Within HSEsol, a neutral Hf vacancy in Hf2Zr5C7 (R-3m) (42-atom cell) is found to have a density of states within about 0.4 eV of the Fermi level of 0.215 states/eV per atom. Within TM, a neutral In-on-Ni antisite in Ni3AuIn2 (P-6m2) (36-atom cell, from the pure elements) (remark: doubtful: it includes the strain energy of another functional's geometry) is found to have a formation energy of 0.33 eV. A neutral Pt antisite on the Nb site (Pt<sub>Nb</sub>) (site 2 of 5) in Nb<sub>14</sub>VPt (P4/mmm) (32 atoms/cell) was studied in DFT (PBEsol), where its density of states within about 0.4 eV of the Fermi level equals 0.933 states/eV per atom. HgZnS2 (Pmc21) was studied in SevenNet-l3i5 (machine-learned potential), where its bulk modulus equals 56 GPa. W<sub>3</sub>AgRh<sub>8</sub> (P1) (far configuration) was studied in DFT (PBEsol) (remark: doubtful: the average over energy may be far from the value at the Fermi level itself, and can even change the other way), where its density of states within about 0.4 eV of the Fermi level equals 0.695 states/eV per atom. P replacing Se (P<sub>Se</sub>) (site 1 of 4) in VSnS<sub>2</sub>Se<sub>2</sub> (Pm) (x_P = 25%) was studied in HSE03, where its net spin moment of the cell equals 3.113 μB and its largest spin moment on one atom equals 1.813 μB. Within r2SCAN+D3(BJ)-ATM, Cd replacing Al (CdAl) (site 6 of 7) in ordered Ga<sub>0.125</sub>Al<sub>0.875</sub>P<sub>0.375</sub>As<sub>0.625</sub> (Pm) (substituted fraction x = 1/14) is found to have a substitution energy of 1.85 eV. The (110) surface of Fe3Co2 (P4/mmm) (7.9 Å film) was studied in HSE06 hybrid DFT (remark: doubtful: it includes the strain energy of another functional's geometry), where its surface energy equals 2.59 J/m2. RuPt (P4/nmm) was studied in r2SCAN+D3(BJ)-ATM, where its volume equals 14.3 Å³/atom. Within r2SCAN meta-GGA, a neutral Pt vacancy (VPt) (site 2 of 4) in Pt<sub>9</sub>AuCu<sub>2</sub> (P4/mmm) (48 atoms/cell) is found to have a mean outward shift of the defect site's first shell of neighbours of -0.049 Å and a largest shift of a host atom of 0.072 Å. Within MS-PBEl, the (10-11) face of 4H-metallic silver (6.6 Å slab) is found to have a density of states within about 0.2 eV of the Fermi level of 0.323 states/eV per atom. The (0 0 1) face of ScHfAg (Pnma) (6.0 Å slab) was studied in r2SCAN meta-GGA, where its work function equals 3.67 eV. The (10-10) face of Co<sub>5</sub>Ni (P-62m) (7.4 Å slab) was studied in r2SCAN+rVV10, where its work function equals 4.48 eV. A neutral vanadium antisite on the Ru site in VRuCoGa (P4mm) (32-atom supercell, referenced to the pure elements) was studied in r2SCAN meta-GGA (remark: doubtful), where its formation energy equals 0.70 eV. Within DFT (PBEsol), Hf replacing Pt (HfPt) in L12 FePt<sub>3</sub> (Pm-3m) (substituted fraction x = 1/24) (remark: not the ground state) is found to have a lattice constant a of 3.869 Å, a mean distance from the doped site to its 12 nearest neighbours of 2.753 Å and a change in volume per atom of 0.867 %. Fe<sub>6</sub>Co<sub>5</sub>NiPt<sub>2</sub> (Amm2) was studied in EAM (force field), where its volume equals 11.5 Å³/atom.